Simulation summary

Crystal  Symmetry  Functional  Result
Na₃PaU₂N₆  C2/m, #12  hybrid DFT (HSE06)  calculated smallest valence-to-conduction band separation at the same k-point 3.01 eV
PaMo₂O₈  Cm, #8  DFT (r2SCAN)  electron effective mass m_n* (density of states) 3.9 m₀; N_c at 300 K 1.9e+20 per cm³; spacing of the two lowest conduction bands in the spin channel of the CBM 0.07 eV; opposite-spin CB edge relative to the overall CB minimum 0.06 eV; hole effective mass 9.2 m₀; density-of-states mass m_d* for holes 10 m₀
RbOsCl2F6  Pmmn  r2SCAN+rVV10  magnitude of the Os spin magnetic moment with spin-orbit coupling 1.33 μB
RbNaGeO₃  Pna2₁, #33  DFT (r2SCAN)  nearest-neighbour Ge–O distance 1.71 angstrom; nearest-neighbour Na–O distance 2.26 angstrom; nearest-neighbour Rb–O distance 2.90 angstrom
Sn₃BrF₅  P2₁/c, #14  DFT (r2SCAN)  electron effective mass along a direction 4° from [100] 0.66 m₀; electron effective mass at 4° from c* 0.99 m₀; effective electron mass in the b direction 1.0 m₀
Li3GaAl2O6  C2/m  DFT (r2SCAN)  gallium electric field gradient (V_zz) 2.21 ×10²¹ V/m²; η_Q(Ga) 0.10; magnitude of e²qQ/h at the Ga site 9.13 MHz; highest zero-field quadrupole resonance frequency of the Ga nuclei 4.57 MHz; aluminum electric field gradient (V_zz) 0.50 ×10²¹ V/m²; η_Q(Al) 0.07
Ag₆AuF₁₂  P1̄, #2  hybrid DFT (HSE06)  highest Ag on-site moment magnitude within atom-centered spheres 0.54 μB; highest F on-site moment magnitude within atom-centered spheres 0.11 μB
Fr₂RbScBr₆  Fm3̄m, #225  r2SCAN+rVV10  highest zero-field quadrupole resonance frequency of the Br nuclei 36.5 MHz
Cs3NpPu3Te8  R-3m  r2SCAN+rVV10  number of electrons in occupied 5p states per Cs atom 6.0; cesium 5p band centre (filled states only, valence band top at zero) -8.93 eV; number of electrons in occupied 6d states per Np atom 2.3; number of electrons in occupied 5f states per Np atom 4.0; neptunium 5f band centre (filled states only, valence band top at zero) -1.31 eV; number of electrons in occupied 6d states per Pu atom 2.1
La₃BeAlS₇  P6₃, #173  hybrid DFT (HSE06)  calculated VBM–CBM gap 3.01 eV
BaMg₃(CO₃)₄  R32, #155  r2SCAN with spin–orbit coupling  valence-band spin splitting 0.00 meV; energy separation of the spin-split conduction bands 0.00 meV
Rb₂TlInSe₄  I4̄, #82  r2SCAN+rVV10  average atomic basin volume of rubidium from Bader analysis 29.7 Å³; average atomic basin volume of thallium from Bader analysis 26.5 Å³; average atomic basin volume of indium from Bader analysis 21.6 Å³; average atomic basin volume of selenium from Bader analysis 40.2 Å³
CdB₃O₃(OH)₅·H₂O  P1̄, #2  r2SCAN with spin–orbit coupling  valence-band spin splitting 0.00 meV; valence-band linear Rashba/Dresselhaus spin-splitting coefficient 0.00 eV Å; energy separation of the spin-split conduction bands 0.00 meV; spin-splitting parameter α of the conduction band 0.00 eV Å
MnPd₈Sn₂  Immm, #71  DFT (r2SCAN)  number of electrons in occupied 5p states per Sn atom 2.5; band center ε_5p − E_F of occupied Sn states -3.90 eV
Te₂Se  P6₃/mmc, #194  r2SCAN+rVV10  DOS at E_F with SOC 0.12 per eV per atom
TiTaTe4  C2/m  r2SCAN+rVV10  average atomic basin volume of titanium from Bader analysis 11.0 Å³; average atomic basin volume of tantalum from Bader analysis 15.8 Å³; average atomic basin volume of tellurium from Bader analysis 34.5 Å³